First-principles data

Within DFT-PBEsol, the (010) surface of HfSnO4 (P21/c) (9.6 Å film) is found to have a calculated band gap of 2.46 eV.